Simulation summary

r2SCAN run on Cu3Au2 in I4/mmm, No. 139, at 3 GPa finished: relative volume change = -1.825 %
HSE06 run on GaZnMg in I4mm, No. 107 (remark: doubtful: it includes the strain energy of another functional's geometry) finished: ΔEf = -0.01 eV/atom
r2SCAN run on BiAuOTe in P4/nmm, No. 129 finished: theoretical lowest direct band-gap energy E_dir = 0.544 eV
PBEsol run on Ba2Au3 in R-3m finished: electronic density of states near the Fermi level (within about 0.2 eV) = 0.490 states/eV per atom, polycrystalline shear modulus in the Voigt-Reuss-Hill approximation = 14.72 GPa, E_VRH = 39.38 GPa, elastic modulus C11 = 73.22 GPa, elastic modulus C12 = 47.30 GPa, elastic modulus C13 = 30.47 GPa
rigid-ion Morse (force field) run on Sr2BaO3 in Cmcm, No. 63 finished: polycrystalline shear modulus in the Voigt-Reuss-Hill approximation = 32.85 GPa, E_VRH = 84.40 GPa, highest Γ-point phonon frequency of the simulation cell = 506.5 cm⁻¹, mixing energy relative to BaO and SrO in the P63/mmc structure = 14.86 meV per atom, Hill-averaged Poisson ratio = 0.284, polycrystalline P-wave velocity = 4.482 km/s
PBEsol run on NbV in Fd-3m, No. 227, on the lattice of TaNb (remark: doubtful) finished: net magnetic moment μ = 0.13 μ_B/atom
PBEsol run on α-aluminum orthoarsenate, +1.5% biaxial strain in the (0001) plane, other dimensions held finished: strain energy = 1.259 meV per atom, mean biaxial stress (tension positive) = 0.948 GPa
LDA run on Cu4AgLi5 in Cmmm, No. 65, -1.5% uniaxial strain along [100] finished: average volume per atom = 12.5 Å³ per atom